MACE-MPA-0 (machine-learned potential) run on ruthenium oxide (P4₂/mnm, tetragonal) finished: bulk modulus = 227 GPa; vs measured: bulk modulus 270 GPa (rutile, K' assumed 4)
PBEsol run on Zr₄TeSe₃ (Pmm2, orthorhombic) finished: bulk modulus = 122 GPa